Task: estimate the DFT-r2SCAN result for Ag at the Si position in 4H-carborundum (at the 2b Wyckoff position with 4 C nearest neighbours, average distance 1.89 Å) (remark: the spin is unsure; this charge state isn't settled).
Answer: m_loc(Ag), q = +1, PAW-sphere projection 0.30 Bohr magnetons

Task: estimate the DFT-r2SCAN result for interstitial Ag in sapphire (aluminum(III) oxide) (remark: the spin is unsure; a lower state may be missing; the guest may have taken a host atom's site).
Answer: m_loc(Ag), q = +2, PAW-sphere projection 0.48 Bohr magnetons

Q: What does DFT-r2SCAN give for Ag on Sc's site in ScAl7N8 (Cm) (an ordered alloy) (remark: the spin is unsure)?
A: The m_loc(Ag), q = +1, PAW-sphere projection is 0.57 Bohr magnetons and the m_loc(Ag), q = 0, PAW-sphere projection is 0.46 Bohr magnetons.